Calculated properties

| Compound | Symmetry | System | Theory | Remark | Isotropic hyperfine parameter a for ²⁷Al [MHz] | ²⁷Al anisotropic hyperfine constant b (A∥ = a + 2b) [MHz] |
|---|---|---|---|---|---|---|
| wurtzite AlN | P63mc | Sb on N's site, charge +1, spin 1/2, about C3v symmetry, nucleus: Al with 3 N at 1.86 to 1.87 Å and 1 Sb at 2.39 Å, 2.39 Å from the atom with the most spin, mean of 3 alike | HSE06 | the isotropic part lacks core polarization | -7.30 | 1.89 |